Computed values

Q: What does DFT-r2SCAN give for the fluorine-aluminum pair (F(O)–Al(Hf)) in monoclinic HfZrO₄ (space group Pc) (an ordered alloy, in its lowest form at each charge) (remark: not checked against measurements)?
A: The algebraically smallest eigenvalue of P_ij, the elastic dipole tensor, in the 0 charge state (positive if the crystal expands) is -6.5 eV, the intermediate principal elastic dipole component, charge 0 (sign convention: positive = expansive) is -3.5 eV and the highest principal component of the elastic dipole tensor, P_max (charge state 0, positive for expansion of the host) is 2.8 eV.

Q: What does DFT-r2SCAN give for a native gallium interstitial (Gaᵢ) in GaN (in its lowest form at each charge) (remark: not checked against measurements)?
A: The lowest eigenvalue of the elastic dipole tensor in charge state +2, with the Fermi level at the VBM (positive for lattice expansion) is 22.4 eV, the middle eigenvalue of the elastic dipole tensor, charge state +2, E_F at the valence band maximum (positive for lattice expansion) is 22.4 eV and the largest principal value of the elastic dipole tensor in charge state +2 with the Fermi level at the VBM (positive for lattice expansion) is 24.0 eV.